Computed values

Crystal & Space group & Method & Result \\
\hline
Li2AgAsSe4 & I-4 & r2SCAN+rVV10 & band centre from the valence band top (filled shells, Se 4p) -2.13 eV \\
PbCd2Cl6 & P-31m & r2SCAN+rVV10 & band centre from the valence band top (filled shells, Cl 3p) -1.80 eV \\
RbSrBiBr6 & P-31c & r2SCAN+rVV10 & band centre from the valence band top (filled shells, Br 4p) -1.09 eV \\
Cl$_{10}$In$_4$Mn$_3$ & No. 139 & r2SCAN+U+rVV10 & band centre from the valence band top (filled shells, Cl 3p) -2.62 eV \\